{"formula": "Hg2Zn2(SO4)3", "sg": "C2/c", "xc": "r²SCAN", "calculated energy band gap [eV]": 3.50}
{"formula": "GaSeCl", "sg": "Pnnm", "xc": "HSE06+D3", "calculated energy band gap [eV]": 3.75}
{"formula": "ZrTiN2I2", "sg": "Pmm2", "xc": "r2SCAN+D4, averaged at 300 K", "⟨m_h*⟩ [m₀]": 0.40}
{"formula": "Mo2CH", "sg": "I41/amd", "xc": "GGA-PBEsol", "logarithmically averaged phonon energy ħω_log [meV]": 25.9, "clean-limit London penetration depth [nm]": 54, "intrinsic coherence length ξ_0 [nm]": 30, "relative width of the superconducting gap distribution on the Fermi surface [%]": 43, "twice the first moment of the Eliashberg function α²F(ω) [meV²]": 1319}